Calculations on orthorhombic O7Si2SrTi [Cmcm, orthorhombic] with HSE06 yield a lattice parameter a of 5.354 Å, a unit-cell parameter b of 14.56 Å and a length of lattice vector c of 7.080 Å. With r2SCAN, we obtain for a cobalt-for-copper substitution in orthorhombic AgCuIn4 [Fmmm, orthorhombic] (1 in 4) a lattice parameter a of 9.429 Å, a unit-cell parameter b of 9.367 Å, a length of lattice vector c of 11.39 Å, an average distance from the dopant site to its 10 nearest neighbors of 2.774 Å and a relative change in volume per atom of -1.012 %. With r2SCAN, we obtain for a platinum-for-iron substitution in rhombohedral BiFeO3 (1 in 8) a lattice parameter a of 5.596 Å, a length of lattice vector c of 13.88 Å, an average distance from the dopant site to its 6 nearest neighbors of 2.057 Å and a relative change in volume per atom of 0.725 %. With r2SCAN, we obtain for orthorhombic GaGe2Ni2 [Pmmn, orthorhombic] a lattice parameter a of 4.025 Å, a unit-cell parameter b of 4.118 Å, a length of lattice vector c of 8.403 Å, a ρ of 7.924 g/cc, an average distance from each atom to its closest neighbor of 2.449 Å and a minimum nearest-neighbour distance of 2.443 Å. With PBEsol, we obtain for a slab model of the (10-10) surface of AlCaPt (about 12 Å thick (on the ordered crystal's own axes)) a lattice parameter a of 4.287 Å, a unit-cell parameter b of 6.840 Å, an average distance from each atom to its closest neighbor of 2.675 Å and a vertical distance between the top and bottom atoms of 10.89 Å. With rVV10, we obtain for Gd substituting for Ta (site 1 of 2) in 4Hb-TaS2 [P63/mmc] (1 in 12) a lattice parameter a of 3.439 Å, a length of lattice vector c of 23.77 Å, an average distance from the dopant site to its 6 nearest neighbors of 2.660 Å and a relative change in volume per atom of 2.687 %. With r2SCAN, we obtain for a chlorine-for-oxygen substitution (site 1 of 3) in monoclinic MoO4Rb2 [C2/m, monoclinic] (1 in 16) a lattice parameter a of 12.90 Å, a unit-cell parameter b of 6.412 Å, a length of lattice vector c of 7.976 Å, an avg. dopant–NN distance of 2.375 Å and a relative change in volume per atom of 4.403 %. Calculations on a gold-for-cobalt substitution (site 4 of 4) in trigonal AlCo8Nb2Ni [P3m1, trigonal] (1 in 24) with PBEsol yield a lattice parameter a of 4.679 Å, a length of lattice vector c of 7.533 Å, an average distance from the dopant site to its 12 nearest neighbors of 2.646 Å and a relative change in volume per atom of 2.402 %. Calculations on MoRuAl4 [Cmmm] with r2SCAN yield a lattice parameter a of 4.509 Å, a unit-cell parameter b of 8.492 Å, a length of lattice vector c of 4.529 Å, a ρ of 5.841 g/cc, an average distance from each atom to its closest neighbor of 2.626 Å and a minimum nearest-neighbour distance of 2.622 Å. Calculations on cubic Ag4BiSb [F-43m, cubic] with r2SCAN yield a lattice parameter a of 7.988 Å. With r2SCAN+D3(BJ), we obtain for triclinic S3SeTaW [P1, triclinic] a lattice parameter a of 3.280 Å, a unit-cell parameter b of 5.692 Å and a length of lattice vector c of 12.82 Å. With PBEsol, we obtain for a cobalt-for-iron substitution in tetragonal Fe2Hf2Zn [P4/mbm, tetragonal] (1 in 12) a lattice parameter a of 6.365 Å, a length of lattice vector c of 3.736 Å, an avg. dopant–NN distance of 2.185 Å and a relative change in volume per atom of -0.126 %.